{"formula": "Gd2NCl3", "sg": "Pbcn", "case": "neutral Cl vacancy (4-fold site), 24-atom cell", "xc": "r2SCAN", "net spin magnetic moment per cell [Bohr magnetons]": 56.99, "maximum local spin moment [Bohr magnetons]": 6.850}
{"formula": "NaCl-type gallium(III) nitride", "case": "Ga-site Mo, 1 out of 27", "xc": "AM05", "remark": "doubtful: the moment doesn't fit the electron count, so bands are partly filled on this k-mesh", "net spin magnetic moment per cell [Bohr magnetons]": 2.574, "maximum local spin moment [Bohr magnetons]": 1.934}
{"formula": "GaBNP", "case": "neutral N vacancy in a sheet, 32-atom cell", "xc": "r2SCAN", "net spin magnetic moment per cell [Bohr magnetons]": 1, "maximum local spin moment [Bohr magnetons]": 0.330}
{"formula": "CaGa4O7", "sg": "C2/c", "case": "Ti substituting for Ga (site 2 of 2), 1 in 8", "xc": "r2SCAN", "net spin magnetic moment per cell [Bohr magnetons]": 0.944, "maximum local spin moment [Bohr magnetons]": 0.576}
{"formula": "chalcopyrite zinc tin diarsenide", "case": "Sn-site Fe, 1 out of 10", "xc": "r²SCAN50", "remark": "doubtful: a hybrid seldom loses a moment, so this one has probably kept a false state from its start", "net spin magnetic moment per cell [Bohr magnetons]": 0.000, "maximum local spin moment [Bohr magnetons]": 3.488}
{"formula": "Cs3RbS2", "sg": "P-4m2", "case": "neutral Cs vacancy (site 3 of 3), 24-atom cell", "xc": "PBEsol", "net spin magnetic moment per cell [Bohr magnetons]": 0.989, "maximum local spin moment [Bohr magnetons]": 0.128}
{"formula": "CaMnGe2O7", "sg": "No. 5", "case": "O-site F (site 2 of 4), 1 out of 21", "xc": "PBEsol+U", "net spin magnetic moment per cell [Bohr magnetons]": 10, "maximum local spin moment [Bohr magnetons]": 3.849}
{"formula": "NbVO5", "sg": "No. 62", "case": "Nb-site Ru, 1 out of 4", "xc": "WC", "remark": "doubtful: the moment doesn't fit the electron count, so bands are partly filled on this k-mesh", "net spin magnetic moment per cell [Bohr magnetons]": 2.5, "maximum local spin moment [Bohr magnetons]": 1.337}
{"formula": "Mg3Zn4S5Se2", "sg": "R3m", "case": "Sb substituting for Se (next to 4 Mg), 1 in 6", "xc": "r²SCAN+D3(BJ)-ATM", "net spin magnetic moment per cell [Bohr magnetons]": 1, "maximum local spin moment [Bohr magnetons]": 0.348}
{"formula": "GeSi5", "sg": "No. 146", "case": "neutral Ge vacancy defect (site 2 of 2), supercell size: 48 atoms", "xc": "LDA", "remark": "doubtful", "net spin magnetic moment per cell [Bohr magnetons]": 0.001}
{"formula": "BaMnPtO6", "sg": "No. 149", "case": "neutral Pt antisite on the Mn site, supercell size: 54 atoms", "xc": "r2SCAN", "net spin magnetic moment per cell [Bohr magnetons]": 3, "maximum local spin moment [Bohr magnetons]": 2.389}
{"formula": "Y2CuS2Te2O14", "sg": "No. 2", "case": "S-site Se, 1 out of 6", "xc": "EV93", "remark": "doubtful: the run may have ended in a false, metastable or unconverged electronic or spin state", "net spin magnetic moment per cell [Bohr magnetons]": 1.003, "maximum local spin moment [Bohr magnetons]": 0.632}
{"formula": "Si2CN4", "sg": "Pc", "case": "Fe substituting for Si, 1 in 8", "xc": "LDA", "net spin magnetic moment per cell [Bohr magnetons]": 4, "maximum local spin moment [Bohr magnetons]": 3.163}
{"formula": "manganese antimony telluride", "sg": "No. 2", "case": "Mn-site In (site 2 of 2), 1 out of 4", "xc": "r2SCAN", "remark": "not the ground state; doubtful: the moment doesn't fit the electron count, so bands are partly filled on this k-mesh", "net spin magnetic moment per cell [Bohr magnetons]": 14.67, "maximum local spin moment [Bohr magnetons]": 4.275}
{"formula": "MgNi2IrO6", "sg": "No. 146", "case": "neutral Ni antisite on the Ir site, supercell size: 40 atoms", "xc": "r²SCAN+rVV10", "remark": "doubtful", "net spin magnetic moment per cell [Bohr magnetons]": 5, "maximum local spin moment [Bohr magnetons]": 1.357}
{"formula": "stannite-type Cu2HgSnSe4", "case": "Sn-site Be, 1 out of 4", "xc": "r2SCAN", "remark": "doubtful: the moment doesn't fit the electron count, so bands are partly filled on this k-mesh", "net spin magnetic moment per cell [Bohr magnetons]": 0.886, "maximum local spin moment [Bohr magnetons]": 0.050}